Calculated properties

Within r2SCAN, Ti4GaC3Sb (space group R3m) is found to have a formation energy per atom of -0.8 eV/atom.

Within r2SCAN, Zr6Cu3P8 (space group R-3m) is found to have a cell volume per atom of 18 Å^3/atom.

SrCa2GeSe2S2 (space group Cm) was studied in r2SCAN+rVV10, where its formation energy per atom equals -1.8 eV/atom.

Cd5SeS4 (space group I4/m) was studied in HSE06, where its calculated bandgap equals 1.0 eV.

Within r2SCAN, NaCu3Mn4O12 (110) (space group Im-3) is found to have a surface energy γ of 1.2 J/m².

WRe3Fe4P4 (space group Pmc21) was studied in r2SCAN, where its cell volume per atom equals 12 Å^3/atom.

Within r2SCAN, Cu8Sn (space group I4/mmm) (slab: large) (remark: −1.46 eV on another face) is found to have an E_ads(S) from r2SCAN of -2.02 eV.

Tm2CrO6 (space group C2/c) was studied in HSE06 (remark: 4f levels left out), where its calculated minimum vertical gap between the valence and conduction bands equals 3.05 eV.

Within r2SCAN, Ta2BC (101) (space group Cmcm) is found to have an E_vac − EF of 4.0 eV.

CaSc8SiS10 (space group P1) was studied in r2SCAN, where its rigidity modulus equals 52 GPa and its modulus of elasticity equals 126 GPa.

Ag3TaS4 (space group P-43m) was studied in r2SCAN, where its density equals 5.57 g cm⁻³, its formation energy with respect to competing phases equals 27 meV/atom and its cohesive energy equals 4.10 eV/atom.

Within vdW-DF-cx, BaSrIr (space group P21/m) is found to have a density of 5.97 g cm⁻³, a formation energy with respect to competing phases of 41 meV/atom and an electronic DOS g(EF) of 1.06 per eV per atom.

Within r2SCAN, CaBe2Al2N4 (space group P4/m) is found to have a rigidity modulus of 118 GPa and a modulus of elasticity of 290 GPa.

Within r2SCAN, Ca2TiO4 (100) (space group Pbca) is found to have a surface energy γ of 1.0 J/m².

Within HSE06, HgTiO3 (space group R3c) is found to have a calculated minimum vertical gap between the valence and conduction bands of 2.86 eV, a calculated band gap in the presence of spin-orbit coupling of 2.80 eV, a density of 8.59 g cm⁻³ and a formation energy with respect to competing phases of 98 meV/atom.

Nb3PbC2S2 (space group R-3m) was studied in r2SCAN, where its net magnetic moment μ equals 0.0 μ_B/atom.

Sr2AlNbO6 (space group Fm-3m) was studied in r2SCAN, where its cell volume per atom equals 12 Å^3/atom.

Ga3Sb2As (space group Cmc21) was studied in the study of doping limits (r2SCAN+rVV10, against HSE06's band edges), where its p-type doping limit above the VBM equals -0.96 eV and its n-type doping limit below the conduction band minimum equals -0.13 eV.

Within r2SCAN, Zr4Co2As5 (space group P-3m1) is found to have a net magnetic moment μ of 0.0 μ_B/atom.

V3Re4N5 (space group P-6m2) was studied in PBEsol, where its formation energy per atom equals -0.7 eV/atom.

Within r2SCAN, Li10Zn21Ga6TeO38 (space group P3) is found to have a formation energy per atom of -1.8 eV/atom.

GdIn17As6TeSe35 (space group P1) was studied in r2SCAN+rVV10, where its formation energy per atom equals -0.5 eV/atom.

In2P2Se3S5 (space group P21) (start: r²SCAN) was studied in GW (G₀W₀@r2SCAN), where its calculated bandgap equals 3.4 eV.

Ti5Ge4N3 (0001) (space group R-3m) was studied in r2SCAN (remark: on the first side of (0001), next to Ge), where its dissociative adsorption barrier of gas-phase H2O (r2SCAN) equals 0.32 eV, its Ea(H2O* dissociation, r2SCAN) equals 0.43 eV, its ETS for H2O dissociation in r2SCAN equals 0.32 eV and its r2SCAN final-state (FS) energy of H2O split into neighbouring adsorbates equals -0.63 eV.

Within HSE06, α′-HfMo2O8 is found to have a formation energy per atom of -2.4 eV/atom.

Within r2SCAN+rVV10, BaCu (space group P63/mmc) is found to have a cell volume per atom of 35 Å^3/atom.

Within r2SCAN+rVV10, Li5Be4Mo8Si12N32 (space group C2/m) is found to have a density of 4.60 g cm⁻³, a formation energy with respect to competing phases of 70 meV/atom, a cohesive energy of 5.74 eV/atom and an electronic DOS g(EF) of 0.12 per eV per atom.

Within r2SCAN, HfSn2O4 (space group P42/mbc) is found to have a rigidity modulus of 21 GPa and a modulus of elasticity of 56 GPa.

Within r2SCAN, Sc2Cu2Ag (105) (space group I4/mmm) is found to have an E_vac − EF of 3.8 eV.

Within r2SCAN, CrZr31O15N33 (space group P1) is found to have a formation energy per atom of -2.3 eV/atom.

LiCdAlTe3 (space group C222) was studied in r2SCAN+rVV10, where its density equals 4.72 g cm⁻³, its formation energy with respect to competing phases equals 11 meV/atom and its cohesive energy equals 3.08 eV/atom.

Ti2VCN2 (space group I4/mmm) was studied in r2SCAN, where its compression modulus equals 281 GPa.